Calculated properties

triclinic Sb₂SSeTe [P1], neutral Te vacancy defect (site 1 of 3), 30-atom cell, chemical potentials of the pure elements
functional: rev-vdW-DF2
remark: doubtful: it includes the strain energy of another functional's geometry
defect formation enthalpy ΔHf: 1.36 eV

tetragonal YSc₂AlC [P4/mmm], neutral interstitial Al, 30-atom cell, chemical potentials of the pure elements
functional: r2SCAN+SOC
defect formation enthalpy ΔHf: 1.31 eV

orthorhombic PtPd₄Cu₃ [Pmma], neutral Pt vacancy defect, 32-atom cell, chemical potentials of the pure elements
functional: HSE06
remark: doubtful: it includes the strain energy of another functional's geometry
defect formation enthalpy ΔHf: 1.45 eV

tetragonal Rh₉Co₂Zn [P4/mmm], neutral Co vacancy defect, 48-atom cell, chemical potentials of the pure elements
functional: r2SCAN+rVV10
remark: doubtful: it includes the strain energy of another functional's geometry
defect formation enthalpy ΔHf: 2.06 eV

monoclinic Sc₅ZrP₆ [C2/m], neutral P vacancy defect (site 2 of 2), 36-atom cell, chemical potentials of the pure elements
functional: r2SCAN+SOC
remark: doubtful: it includes the strain energy of another functional's geometry
defect formation enthalpy ΔHf: 3.46 eV

orthorhombic CuIrGeS₄ [Imma], neutral S-on-Ir antisite, 28-atom cell, chemical potentials of the pure elements
functional: mBEEF
remark: doubtful: it includes the strain energy of another functional's geometry
defect formation enthalpy ΔHf: 4.47 eV

tetragonal TaNbRu₄Co₂ [P4/mmm], neutral Co-on-Ru antisite, 32-atom cell, chemical potentials of the pure elements
functional: PBEsol
defect formation enthalpy ΔHf: 0.02 eV

rhombohedral Ta₂V₃W [R3̄m], neutral Ta-on-vanadium antisite, 24-atom cell, chemical potentials of the pure elements
functional: r2SCAN+D3(BJ)-ATM
defect formation enthalpy ΔHf: 0.58 eV